Computed values

[r2SCAN meta-GGA] (110)-oriented CuFeS2 surface (I-42d, tetragonal), terminated by CuFeS2 over CuFeS2: Fe magnetic moment (topmost sites, within atomic spheres) = 3.34 Bohr magnetons
[r2SCAN+U] β-CrPO4 (Cmcm), (001) surface, ending in half a plane of Cr over O: Cr magnetic moment (topmost sites, within atomic spheres) = 2.33 Bohr magnetons
[r2SCAN meta-GGA] (001)-oriented CoGe2La surface (Cmcm, orthorhombic), terminated by CoGe2La over CoGe2La: Co magnetic moment (topmost sites, within atomic spheres) = 1.86 Bohr magnetons
[r2SCAN meta-GGA] (10-11)-oriented CSc3 surface (R-3m, rhombohedral), terminated by half a layer of Sc over Sc and C: Sc magnetic moment (topmost sites, within atomic spheres) = 0.66 Bohr magnetons
[r2SCAN meta-GGA] BaMo2(PO4)3 (R-3c), (10-14) surface, ending in 2 O over Mo: Mo magnetic moment (topmost sites, within atomic spheres) = 1.32 Bohr magnetons
[r2SCAN meta-GGA] (10-1)-oriented AgCu2O10S2 surface (C2/m, monoclinic), terminated by half a layer of Ag over O: O magnetic moment (topmost sites, within atomic spheres) = 0.00 Bohr magnetons
[r2SCAN meta-GGA] (001)-oriented FeSiY surface (P4/nmm, tetragonal), terminated by Y over Si: Fe magnetic moment (topmost sites, within atomic spheres) = 2.82 Bohr magnetons
[r2SCAN meta-GGA] (11-20)-oriented IrMg3O6 surface (R-3, rhombohedral), terminated by half a layer of Mg over O: Ir magnetic moment (topmost sites, within atomic spheres) = 1.06 Bohr magnetons
[r2SCAN+U] (11-20)-oriented h-InMnO3 surface (P63cm, hexagonal), terminated by Mn3O5 over O: Mn magnetic moment (topmost sites, within atomic spheres) = 3.19 Bohr magnetons
[r2SCAN+U] Ba2CrO4 (Pnma), (100) surface, ending in O (out of BaO) over Ba (out of BaO) and Ba: Cr magnetic moment (topmost sites, within atomic spheres) = 1.48 Bohr magnetons
[r2SCAN meta-GGA] TlFe2Se2 (Cmcm), (010) surface, ending in Tl over Se: Fe magnetic moment (topmost sites, within atomic spheres) = 3.04 Bohr magnetons
[r2SCAN+U] (001)-oriented Fe2O9Sr3W surface (C2/m, monoclinic), terminated by half a layer of Fe2O2 over O: Fe magnetic moment (topmost sites, within atomic spheres) = 3.67 Bohr magnetons
[r2SCAN meta-GGA] (111)-oriented MnRh surface (Pm-3m, cubic), terminated by half a layer of Rh over Mn: Mn magnetic moment (topmost sites, within atomic spheres) = 4.11 Bohr magnetons
[r2SCAN meta-GGA] Cu5Cr2O10 (P-1), (010) surface, ending in O (out of CuO) over O (out of CrO), Cr (out of CrO), O, Cu (out of CuO) and O: Cu magnetic moment (topmost sites, within atomic spheres) = 0.55 Bohr magnetons
[r2SCAN meta-GGA] (10-14)-oriented nine-layer rhombohedral BaO3Ru surface, terminated by half a layer of O over Ru: Ru magnetic moment (topmost sites, within atomic spheres) = 0.48 Bohr magnetons
[r2SCAN meta-GGA] (100)-oriented MnMoNb6 surface (I4/mmm, tetragonal), terminated by MnMoNb6 over MnMoNb6: Mn magnetic moment (topmost sites, within atomic spheres) = 3.63 Bohr magnetons
[r2SCAN meta-GGA] CeMg (P4/mmm), (211) surface, ending in CeMg over CeMg: Ce magnetic moment (topmost sites, within atomic spheres) = 1.34 Bohr magnetons
[r2SCAN+U] CaV2O4 (P21/c), (010) surface, ending in O over O and Ca: V magnetic moment (topmost sites, within atomic spheres) = 1.43 Bohr magnetons
[r2SCAN meta-GGA] (001)-oriented BaCo2Ge2 surface (I4/mmm, tetragonal), terminated by half a layer of Ba over Ge: Co magnetic moment (topmost sites, within atomic spheres) = 1.34 Bohr magnetons
[r2SCAN meta-GGA] (111)-oriented CuGd2O4 surface (Cmce, orthorhombic), terminated by half a layer of O over 2 Gd: Cu magnetic moment (topmost sites, within atomic spheres) = 0.48 Bohr magnetons
[r2SCAN meta-GGA] (11-20)-oriented InSc2 surface (P63/mmc, hexagonal), terminated by InSc2 over InSc2: Sc magnetic moment (topmost sites, within atomic spheres) = 0.36 Bohr magnetons
[r2SCAN meta-GGA] (10-11)-oriented CuF6Sr surface (R-3m, rhombohedral), terminated by half a layer of Sr over 2 F: Cu magnetic moment (topmost sites, within atomic spheres) = 0.60 Bohr magnetons
[r2SCAN+U+rVV10] (013)-oriented MnMoO6Te surface (P21212, orthorhombic), terminated by half a layer of O over half a layer of Te, O (out of MnO2), half a layer of O, Mo, half a layer of O, half a layer of O, half a layer of O, MnO (out of MnO2), half a layer of Te, MnO2, half a layer of O and Mo: Mn magnetic moment (topmost sites, within atomic spheres) = 4.10 Bohr magnetons
[r2SCAN+U] (100)-oriented orthorhombic BiCrO3 surface, terminated by 2 O over Bi: Cr magnetic moment (topmost sites, within atomic spheres) = 2.29 Bohr magnetons
[r2SCAN+U] MgNiSnO4 (Imma), (110) surface, ending in half a plane of Mg over NiSnO4: Ni magnetic moment (topmost sites, within atomic spheres) = 1.65 Bohr magnetons
[r2SCAN meta-GGA] Co5Ga6 (Immm), (011) surface, ending in Ga over Co and Ga: Co magnetic moment (topmost sites, within atomic spheres) = 1.41 Bohr magnetons
[r2SCAN meta-GGA] (11-20)-oriented AlMnNd3S7 surface (P63, hexagonal), terminated by Nd over NdS2 (remark: 4f moments left out): Mn magnetic moment (topmost sites, within atomic spheres) = 4.18 Bohr magnetons
[r2SCAN+U] (10-1)-oriented B2Co2O5 surface (P-1, triclinic), terminated by O over Co: Co magnetic moment (topmost sites, within atomic spheres) = 2.51 Bohr magnetons
[r2SCAN+U] (100)-oriented O4TaV surface (I41md, tetragonal), terminated by O over TaVO2: V magnetic moment (topmost sites, within atomic spheres) = 1.47 Bohr magnetons
[r2SCAN+U] (110)-oriented orthorhombic perovskite FeO3Ti surface, terminated by Fe over O and O: Fe magnetic moment (topmost sites, within atomic spheres) = 3.30 Bohr magnetons
[r2SCAN+U] (110)-oriented BaF4Ni surface (Cmc21, orthorhombic), terminated by F over Ba: Ni magnetic moment (topmost sites, within atomic spheres) = 1.70 Bohr magnetons
[r2SCAN meta-GGA] mitscherlichite (K2CuCl4·2H2O), (101)-oriented surface, terminated by H over Cl: Cu magnetic moment (topmost sites, within atomic spheres) = 0.67 Bohr magnetons